First-principles data

K₂ThSe₃ (potassium thorium selenide) in C2/m; r2SCAN+rVV10; hole mass (along a) 2.6 m_e; hole mass (along b) 3.4 m_e; hole mass (normal to the ab plane) 8.6 m_e
RhGeTe3 in R-3; r2SCAN+rVV10; hole mass (in the ab plane) 1.5 m_e; hole mass (along c) 0.63 m_e
NiF2 in Pbcn; r2SCAN+U; hole mass (along c) 4.8 m_e; hole mass (along a) 6.4 m_e; hole mass (along b) 6.7 m_e
CsNbV2O8 in P21/m; r2SCAN; hole mass (along b) 7.5 m_e; hole mass (at 12° from [10−1]) 17 m_e; hole mass (at 22° from [101]) 28 m_e
Ba₂CeCu₂S₅ (barium cerium copper sulfide) in C2/m; r2SCAN; hole mass (along b) 0.83 m_e; hole mass (at 3° from a) 1.8 m_e; hole mass (at 3° from the normal to the ab plane) 15 m_e
Cs₂TiI₅Br in I4mm; r2SCAN+rVV10; hole mass (in the ab plane) 0.85 m_e; hole mass (along c) 2.1 m_e
C₈H₁₁Br₃Ti in P1̄; r2SCAN+rVV10; hole mass (at 2° from a) 1.9 m_e; hole mass (at 7° from the normal to the ab plane) 14 m_e; hole mass (at 13° from the normal to the ac plane) 41 m_e
CoCr(PO₄)₂ in P2₁/m; r2SCAN+U; hole mass (at 14° from c) 1.8 m_e; hole mass (at 14° from the normal to the bc plane) 4.8 m_e; hole mass (along b) 7.7 m_e
HgMnGa₄S₈ (mercury manganese gallium sulfide) in P4̄; r2SCAN; hole mass (in the ab plane) 5.8 m_e; hole mass (along c) 7.6 m_e
Al₃Cm₃Si₃O₁₂N₂ in C2; r2SCAN; hole mass (at 5° from [10−1]) 2.1 m_e; hole mass (along b) 3.0 m_e; hole mass (at 25° from the normal to the ab plane) 12 m_e
NaMn(SCN)3·3H2O in P-3; r2SCAN+rVV10; hole mass (in the ab plane) 19 m_e
Mg₂ZnCrN₄ (magnesium zinc chromium nitride) in I4̄2m; r2SCAN; hole mass (in the ab plane) 1.1 m_e; hole mass (along c) 6.3 m_e
AcBrClF in R3m; r2SCAN+rVV10; hole mass (in the ab plane) 2.7 m_e; hole mass (along c) 0.64 m_e
C₁₆H₁₅F₃N₂S in P1̄; r2SCAN+rVV10; hole mass (at 19° from [110]) 3.1 m_e; hole mass (at 15° from [1−10]) 14 m_e
Na₃LiZnTeO₆ in C2; r2SCAN; hole mass (at 5° from a) 6.1 m_e; hole mass (along b) 6.3 m_e; hole mass (at 5° from the normal to the ab plane) 18 m_e
Sr₂AgCuS₂F₂ in P4̄m2; r2SCAN; hole mass (in the ab plane) 0.99 m_e
SmYS₂Cl₂ in Pmm2; r2SCAN+rVV10; hole mass (along b) 0.21 m_e; hole mass (along a) 1.2 m_e
(H₃O)TcO₄ in P1; r2SCAN+rVV10; hole mass (at 19° from [01−1]) 3.7 m_e; hole mass (at 9° from b) 5.9 m_e; hole mass (at 7° from the normal to the bc plane) 16 m_e
HgGaCl₄ (mercury gallium chloride) in P1̄; r2SCAN+rVV10; hole mass (at 22° from [10−1]) 1.2 m_e; hole mass (along [101]) 2.6 m_e; hole mass (at 2° from the normal to the ac plane) 9.3 m_e
RaPb₂O₂Te in P2₁/m; r2SCAN+rVV10; hole mass (along b) 0.45 m_e; hole mass (along a) 1.2 m_e; hole mass (normal to the ab plane) 3.8 m_e
Ac₃Ga₂RhO₉ (actinium gallium rhodium oxide) in P3̄m1; r2SCAN; hole mass (in the ab plane) 3.9 m_e; hole mass (along c) 4.4 m_e
Mn₃Cr(PO₄)₄ in Pm; r2SCAN+U; hole mass (along b) 0.84 m_e
RuOCl₂ in Immm; r2SCAN+rVV10; hole mass (along b) 0.19 m_e; hole mass (along a) 12 m_e; hole mass (along c) 28 m_e
YAlTeO6 in P-31c; r2SCAN; hole mass (in the ab plane) 5.6 m_e; hole mass (along c) 2.7 m_e
Rb₃Mn₂F₇ (rubidium manganese fluoride) in I4/mmm; r2SCAN+U; hole mass (in the ab plane) 28 m_e
Rb₃OsH₇ (rubidium osmium hydride) in Fmm2; r2SCAN; hole mass (along b) 14 m_e; hole mass (along a) 39 m_e; hole mass (along c) 43 m_e
MgS in P63/m; r2SCAN+rVV10; hole mass (in the ab plane) 5.3 m_e; hole mass (along c) 3.7 m_e
Sr(HSeO3)2 in P-1; r2SCAN+rVV10; hole mass (at 11° from [10−1]) 2.2 m_e; hole mass (at 12° from [101]) 3.8 m_e; hole mass (at 13° from the normal to the ac plane) 5.9 m_e
Cs₂Ag₂ThS₄ (cesium silver thorium sulfide) in C2/m; r2SCAN+rVV10; hole mass (along b) 0.48 m_e; hole mass (along a) 2.9 m_e
V₃OF₁₁ in P1; r2SCAN+U+rVV10; hole mass (at 4° from b) 3.1 m_e; hole mass (at 4° from the normal to the bc plane) 27 m_e
ScIn₂CrS₆ (scandium indium chromium sulfide) in R3; r2SCAN; hole mass (in the ab plane) 2.6 m_e; hole mass (along c) 2.2 m_e
AgHf(BO3)2 in C2/c; r2SCAN; hole mass (at 3° from c) 2.1 m_e; hole mass (at 3° from the normal to the bc plane) 6.0 m_e; hole mass (along b) 38 m_e